pair of neutral N and Ge atoms in vacuum, N → Ge (at rest), vs. E_lab, classical scattering on the repulsive part of V(r), lowest state found by scalar-relativistic r2SCAN (remark: not checked against measurements) => −(1/N)(dE/dx)_n at E = 119 eV 74.6 eV Å², −(1/N)(dE/dx)_n at E = 358 eV 125 eV Å², −(1/N)(dE/dx)_n at E = 1193 eV 196 eV Å², −(1/N)(dE/dx)_n at E = 3579 eV 258 eV Å²
pair of neutral Mg and W atoms in vacuum, most stable electronic state found by scalar-relativistic r2SCAN => HOMO eigenvalue at an interatomic distance of 0.6 Å -5.22 eV, HOMO eigenvalue at an interatomic distance of 0.7 Å -4.71 eV, HOMO eigenvalue at an interatomic distance of 0.8 Å -4.12 eV, HOMO eigenvalue at an interatomic distance of 0.9 Å -3.59 eV, HOMO eigenvalue at an interatomic distance of 1 Å -3.51 eV, HOMO eigenvalue at an interatomic distance of 1.1 Å -3.02 eV
bare (010) surface of β-Ga2O3, ligand transfer O* + BBr3 → O-BBr2* + Br*, which hands Br to a top Ga atom (originally bonded to 3 O), A = 1.37 nm² per surface cell by r2SCAN+rVV10 (remark: not checked against measurements; no saddle was found; the barrier from the intact adsorbed state is unknown; the surface is metastable, as it has a lower form) => Ea from the initial state of the path 0.00 eV
corundum (Al2O3), Nb substitutional on Al (Nb_Al), +2 charge state, 1 × 10²⁰ defects per cm³, excluding scattering by free carriers, isotropic average by r2SCAN + T-matrix and Boltzmann transport (remark: this method missed its lab check on dopants that give free carriers; the defect's scattering is probably a little low; may not be converged in the phonon mesh) => kL (T = 300 K, boundary scattering length 20 nm) 10.6 W/(m K), kL (T = 300 K, boundary scattering length 100 nm) 16.1 W/(m K), kL (T = 300 K, boundary scattering length 1000 nm) 23.1 W/(m K)
N on O's site in amorphous In-Ga-Zn oxide (In:Ga:Zn = 2:2:1), at an O site originally bonded to Ga at 1.84 Å, Zn at 2.02 Å, In at 2.09 Å by r²SCAN (remark: a learned potential made the glass; not checked against measurements, and a related check on crystals missed; a single hole may be bound too weakly; one site in one model) => E_CBM - E(+/0) 0.89 eV, E_CBM - E(0/−) 0.03 eV, E(+/0) - E_VBM 0.45 eV, E(0/−) - E_VBM 1.31 eV
PH3 surface species on an MoSi2(112) slab (tetragonal, Si-terminated) by rev-vdW-DF2 (remark: this method missed its lab check) => adsorbate binding energy (negative = attractive) -0.61 eV
asymmetric 41.0° grain boundary (1 -11 7)/(3 -3 1) (Σ57) in fcc Ir by r2SCAN + Landauer transport (remark: this method missed its lab check) => resistance-area product 0.628 fΩ m², average reflection probability R for electrons incident from the (1 -11 7) grain 56.4 %, average reflection probability R for electrons incident from the (3 -3 1) grain 55.4 %, Landauer conductance per unit cross-sectional area 0.8904 ×10¹⁵ S/m²
the reaction SiI* → I* + Si* on Si-terminated TaSi2(10-12) by harmonic transition-state theory on optB88-vdW//rev-vdW-DF2 (remark: the same calculation in rev-vdW-DF2 missed its lab check on barriers; the surface itself rearranges; the saddle is mainly another motion than the bond's breaking) => log10(k_rev/s⁻¹) at 300 °C, per site at unit coverages 5.3
erbium-doped zinc blende AlN, 4.17 at.% on the cation sublattice, unstressed, disorder represented by a single Al46Er2N48 quasirandom cell by HSE06 on r2SCAN+rVV10 geometries (remark: not checked against measurements) => relative energy with respect to the wurtzite phase 59.4 meV per formula unit
H_O in a-InGaZnO4 (cooling rate 270 K/ps), mean over sites, Fermi level at the conduction band minimum, against ½O2 and ½H2 by HSE06 (remark: a learned potential made the glass; not checked against measurements; some of its traps are shallow in r2SCAN, and may ionise in a larger cell) => E^f (q = -1) 4.30 eV
cubic SrTiO3 (space group #221), P in an interstitial position (P_i), chemical potentials referenced to the elemental phases by r2SCAN with HSE06 band edges (remark: a lower state may be missing; an unsure finite-size correction; not checked against measurements) => E_form (EF at midgap) -0.70 eV, stable charge state q at midgap EF 5 e
non-crystalline TiO2 with 4.1 surface OH groups per square nanometer, HfCl4 adsorbed on a full inhibitor layer of ethanol (bound by EtOH + OH* → C2H5O* + H2O; 4.1 per nm²), less one molecule per cell,, A = 1.46 nm², P = 10 Pa by transition-state theory on ωB97M-V//r2SCAN+rVV10 (remark: not checked against measurements; one patch of a glass that a learned potential made; with estimated vibrations) => base-10 logarithm of the equilibrium fractional coverage of the intact adsorbate at 250 °C, without reactions 0.0
clean Ge(100)-p(2×2) surface with asymmetric dimers, O atom (bonded to H and C) of intact adsorbed acetic acid, adsorbed at a surface density of 0.78 × 10¹⁴ per cm² by r2SCAN ΔSCF on r2SCAN+rVV10 geometries (remark: not checked against measurements; less sure, as electrons probably drifted into a level that the hole pulls down) => O 1s binding energy shift relative to O bonded to H and C in gas-phase AcOH -1.24 eV, final-state (screening) part of the O 1s shift (relative to O bonded to H and C in gaseous AcOH) -2.71 eV
N_O in amorphous In-Zn oxide (In:Zn = 1:3), at an O position whose bonds measured 1.92 and 2.15 Å to Zn and 2.17 and 2.43 Å to In before the defect was created by HSE06 (remark: a learned potential made the glass; not checked against measurements, and a related check on crystals missed; a single hole may be bound too weakly; one site in one model; includes a lasting rearrangement of the glass) => effective two-electron correlation energy (U_eff) -0.42 eV
gas-phase reaction InCl2 → InCl + Cl by a collision-limit estimate on CCSD(T)//PBE0-D3(BJ) (remark: not checked against measurements) => log10 of an upper bound on the high-pressure rate constant in s⁻¹ at 200 °C -3.0, log10 of an upper bound on the high-pressure rate constant in s⁻¹ at 300 °C 0.2, log10 of an upper bound on the high-pressure rate constant in s⁻¹ at 400 °C 2.4
hydrogenated amorphous silicon nitride (SiN:H) with 20% H (modelled as Si44N62H26), one Ne atom, at one cell's lowest site, centred 2.18 Å from the nearest atom of the undisturbed glass, closest contact Ne to H 2.26 Å by PBE0-D3(BJ) on r2SCAN+rVV10 geometries (remark: not checked against measurements; the glass is a bond-switching model) => insertion energy (from the gas phase, negative when bound) 0.09 eV
amorphous Si2N2O, one He atom, at one cell's bottleneck, in a ring of 5 Si, 3 N and 2 O atoms, centred 1.58 Å from the nearest atom of the undisturbed glass, closest contact He to O 1.99 Å by r2SCAN+rVV10 (remark: a learned potential made the glass) => length of the diffusive jump over the energy barrier 7.1 Å, maximum net displacement of a glass atom in the jump over the barrier 0.1 Å, activation energy for that single hop out of the shallower well (coarser computational settings) 1.16 eV, diffusion barrier of that individual hop from its more stable site, with coarser settings 1.55 eV
orthorhombic Ca1 P1 Pt1 (space group #26), r2SCAN-relaxed structure, a < c < b by r²SCAN (remark: its Fermi surface is small, so slight doping could change this greatly; it has a gap, or nearly one, in some functional, so may be no metal) => areal ballistic conductance for transport normal to the (111) plane 0.0197 ×10¹⁵ S/m²
bare MgO(100), surface Mg atom (bonded to 5 O, and to F of the adsorbate; 0.1 Å above the adsorbate-free surface's top heavy atom; one of 4 alike) beside intact adsorbed WF6, coverage 0.71 per nm² by r2SCAN on r2SCAN+rVV10 geometries (remark: a bond of the surface opens) => Mg Bader charge (ground state) 1.68 e, Bader atomic charge q(Mg) in the core-hole final state, hole charge counted 2.30 e
gas-phase dissociative electron attachment e⁻ + HfCpCl3 → HfCpCl2 + Cl⁻ by PBE0-D3(BJ)//ωB97X-D3(BJ) (remark: not checked against measurements) => 0 K thermochemical limit for the reaction 1.47 eV
AlN:Zn,O (rock salt, Zn cation fraction 8.33%, O anion fraction 8.33%), unstressed, disorder represented by a single Al44Zn4N44O4 quasirandom cell by HSE06 on r2SCAN+rVV10 geometries (remark: not checked against measurements) => valence-band maximum relative to that of the wurtzite phase, aligned at the anions 0.68 eV, conduction band minimum relative to that of the wurtzite phase, anion-aligned 1.49 eV
GaN(0001) with H background coverage around the reaction site, reaction GaCl(g) + NH2* → NH(GaHCl)* (insertion in a surface bond) at a surface Ga atom, three-quarters of the surface atoms H-terminated, an adjacent Ga among them, A = 1.05 nm² per cell by r2SCAN+rVV10 (remark: the surface rearranged as it relaxed) => net Bader charge of the reacting N atom at the saddle point -1.37 e, net Bader charge of the reacting H atom at the saddle point -0.08 e, net Bader charge of the reacting Ga atom at the saddle point 1.36 e
production of OH⁻ plus WF4 by dissociative attachment of a free electron to vapor-phase WF4(OH) by PBE0-D3(BJ)//ωB97X-D3(BJ) (remark: not checked against measurements) => 0 K thermochemical limit for the reaction 2.46 eV
I2 adsorbed on silanol-terminated α-cristobalite SiO2(101), 4.9 single (non-geminal) silanols per nm², molecular adsorption, coverage 0.61 nm⁻² by RPBE-D3//r2SCAN+rVV10 (remark: the same calculation in r2SCAN+rVV10 missed its lab check) => electronic adsorption energy ΔE_ads, exothermic negative -0.39 eV